First-principles data

Compound  Space group  System  Method  Remark  Result
parallel bilayer of GaSe-type AlS on H-MoTe2 midway between AbA BccB and AbA CaaC stacking  -  sites labeled bottom to top, uppercase for anions and lowercase for cations, strained to the same lattice parameter  rev-vdW-DF2  not checked against measurements  electrostatic potential of the top vacuum region relative to the bottom one 50.8 mV
gaseous HfCl4(PH3)  -  name: tetrachloro(phosphine)hafnium  binary-encounter-Bethe (BEB) theory on Hartree-Fock orbitals with an ωB97M-V threshold  not checked against measurements; Hartree-Fock's electronic state may differ from DFT's  total electron impact ionisation cross-section at 12 eV 0.207 Å²; total electron impact ionisation cross-section at 15 eV 2.07 Å²; total electron impact ionisation cross-section at 20 eV 7.21 Å²; total electron impact ionisation cross-section at 30 eV 13.8 Å²; total electron impact ionisation cross-section at 50 eV 18.9 Å²; total electron impact ionisation cross-section at 70 eV 19.8 Å²
monoclinic HfO2  P21/c  F on O's site next to a vacancy of O, charge 0, spin 1/2, on the O site with 4 Hf at a mean 2.20 Å and the O site with 3 Hf at a mean 2.08 Å, about C1 symmetry, nucleus: Hf with 6 O at 2.04 to 2.25 Å, 3.29 Å from the atom with the most spin  hybrid DFT (HSE06)  hardly checked against measurements for such a metal; the orbital term is left out, and may be large; the isotropic part lacks core polarization  A_iso(¹⁷⁷Hf) 44.3 MHz; axial hyperfine constant b of hafnium-177 with A∥ = a + 2b 4.81 MHz
Ru(0001) surface with a 1/4 ML p(2×2) oxygen adlayer in hcp hollow sites  -  N atom (in C6H18N3Ti; bonded to 2 C and Ti, and to Ru of the surface) of the adsorbed product of the step Ti(NMe2)4 → Ti(NMe2)3* + NMe2*, adsorbed at an areal density of 0.99/nm²  r2SCAN ΔSCF on r2SCAN+rVV10 geometries  its lab check passed, but had no case like this; the product may have lower forms  Fermi-referenced N 1s XPS binding energy calibrated to a single measured peak 398.13 eV
hydrogen interstitial in a-In2O3  -  mean across sites, E_F at CBM, reservoir ½H2  DD-PBE0  a learned potential made the glass; not checked against measurements; some of its traps are shallow in r2SCAN, and may ionise in a larger cell  formation energy at charge -1 0.56 eV
Rh self-diffusion along the Σ5 (001) twist grain boundary in fcc Rh  -  -  RPBE  the same calculation in r2SCAN missed its lab check; may depend on the cell's width  Rh self-interstitial migration energy along [310] 0.41 eV; Rh self-interstitial migration energy along [-130] 0.41 eV
B20 RhGe  P213  r2SCAN structure  LAK + Boltzmann transport with a constant mean free path  the same calculation in r2SCAN missed its lab check; the mean Hall coefficient's sign depends on the scattering that is assumed  low-field Hall coefficient R_0 at T = 295 K 24.2 ×10⁻¹⁰ m³/C
a-SiO2 with an OH site density of 4.1 sites/nm²  -  reaction [C2H3O2]* + MoCl5 → Cl* + [C2H3O2]MoCl4 at a full inhibitor layer of acetic acid (bound by AcOH + OH* → C2H3O2* + H2O; 3.4 per nm²), cell footprint 1.45 nm²  HSE06-D3(BJ)//r2SCAN+rVV10  not checked against measurements; one patch of a glass that a learned potential made; the slab has a lower form  reaction energy from the separated reactants to the adsorbed products -0.88 eV; overall energy change of reaction from isolated reactants to isolated products 0.03 eV
vapor-phase conversion of Mo(CO)5 into Mo(C2H5)I(CO)5 via CH3CH2I oxidative addition  -  -  r2SCAN-D4//ωB97X-D3(BJ)  the same calculation in ωB97M-V missed its lab check on transition metals' reaction enthalpies; a species has a lower, rearranged form  reaction enthalpy ΔH_r (298 K) -33.2 kJ mol⁻¹
BaAu2  #191  cell and coordinates from the r²SCAN meta-GGA  r2SCAN + SOC  -  product of bulk resistivity and electron mean free path for current along a, with constant mean free path 20.1 ×10⁻¹⁶ Ω m²; ρ₀λ product along c (constant mean free path approximation) 37.3 ×10⁻¹⁶ Ω m²; ratio λ/⟨σ⟩ of mean free path to direction-averaged conductivity (constant λ) 23.8 ×10⁻¹⁶ Ω m²
isolated neutral Sr–Re atom pair  -  lowest state found, impact parameter b = 0, vs. E_cm  scalar-relativistic LDA  not checked against measurements; lacks spin-orbit coupling, which matters here  minimum internuclear distance at a collision energy of 1 eV 1.941 angstrom; minimum internuclear distance at a collision energy of 3 eV 1.834 angstrom; minimum internuclear distance at a collision energy of 10 eV 1.640 angstrom; minimum internuclear distance at a collision energy of 30 eV 1.429 angstrom; minimum internuclear distance at a collision energy of 100 eV 1.172 angstrom
RhH(CH2CHCH2)2···AlH2(CH2CHCH2) product complex formed by gas-phase ligand exchange between Rh(CH2CHCH2)3 and AlH3  -  S = 0  r2SCAN-D4//ωB97X-D3(BJ)  not checked against measurements  H_rel (298 K, separated reactants as zero) -157.0 kJ mol⁻¹
amorphous indium gallium zinc oxide with an atomic ratio of In:Ga:Zn = 5:1:3  -  O atom (bonded to 3 In at 2.04 to 2.14 Å), quenched sample no. 4, free of defects  HSE06 on r2SCAN geometries  such values missed their lab check; a learned potential made the glass; the sign means little, as η is near 1  ¹⁷O quadrupolar coupling constant C_Q 4.46 MHz
InGaZnO4 (IGZO)  #10  Al-O pair (Al_Ga–O_i), Ga and Zn ordered in rows, charge +1, spin 1/2, about Cs symmetry, nucleus: In with 6 O at 2.13 to 2.36 Å, 2.36 Å from the atom with the most spin  DD-PBE0 on HSE06 geometries  -  e²Qq/h of ¹¹⁵In 214 MHz; N↑ − N↓ in the atom's Voronoi cell -0.001 electrons
product complex of the gas-phase protolysis Pt(MeCp)(CH3)3 + HCl → Pt(CH3)3Cl + MeCpH  -  singlet; MeCpH: 1-methylcyclopentadiene  ωB97X-D3(BJ)  -  Pt–C distance (bond broken in the reaction) 2.46 angstrom; platinum-carbon bond order from Mayer analysis for the bond that the reaction breaks 0.47; H–Cl distance (bond broken in the reaction) 5.09 angstrom; hydrogen-chlorine bond order from Mayer analysis for the bond that the reaction breaks 0.00; distance between the Pt and Cl atoms that become bonded in the reaction 2.38 angstrom; Pt-Cl MBO (bond formed on reaction) 0.68
diamond (carbon)  -  H at a substitutional site (H_C), q = 0, 1 unpaired e⁻, off-site H, n_def = 1 × 10²⁰ cm⁻³  PBEsol (partly with r2SCAN force constants) + T-matrix and Boltzmann transport  the same calculation in r2SCAN missed its lab check; leaves out scattering by the defect's spin or reorientation; from a small supercell, whose images affect the defect strongly  mean inverse phonon lifetime at 4 THz from defect-induced force-constant changes alone 1.8 ns⁻¹; mean inverse phonon lifetime at 6 THz from defect-induced force-constant changes alone 17 ns⁻¹; mean inverse phonon lifetime at 8 THz from defect-induced force-constant changes alone 250 ns⁻¹; mean inverse phonon lifetime at 12 THz from defect-induced force-constant changes alone 190 ns⁻¹; mean inverse phonon lifetime at 16 THz from defect-induced force-constant changes alone 170 ns⁻¹; mean inverse phonon lifetime at 24 THz from defect-induced force-constant changes alone 100 ns⁻¹